Calculated properties

According to HISS, B on Si's site next to Ge on Si's site in α-quartz SiO2 in P3221 (net spin 1 μB at charge -2 and 0 μB at charge -3, in a metastable form at charge -3) (remark: one charge is never the lowest (negative U); the pair isn't bound at some charges; an unsure charge correction; one vibration describes it poorly; such values missed their lab check) has a Huang Rhys factor (charge -2, from the geometry of charge -3) of 45, an effective phonon energy (charge -2, along the -2/-3 configuration coordinate) of 43 meV, a Huang Rhys factor (charge -3, from the geometry of charge -2) of 38, an effective phonon energy (charge -3, along the -2/-3 configuration coordinate) of 65 meV and an emission width at 0 K (hole capture at charge -3) of 0.58 eV.
At the HISS level, a complex of an interstitial H atom and a substitutional Sc impurity at the Al site ($\mathrm{H_{i}}$–$\mathrm{Sc_{Al}}$) in AlN (total magnetic moment 0 μB for q = +1 and 1 μB for q = 0, metastable configuration at q = +1) (remark: one charge is never the lowest (negative U); one vibration describes it poorly; such values missed their lab check) shows a Huang Rhys factor (charge +1, from the geometry of charge 0) of 20, an effective phonon energy (charge +1, along the +1/0 configuration coordinate) of 217 meV, a Huang Rhys factor (charge 0, from the geometry of charge +1) of 27, an effective phonon energy (charge 0, along the +1/0 configuration coordinate) of 51 meV and an emission width at 0 K (electron capture at charge +1) of 0.44 eV.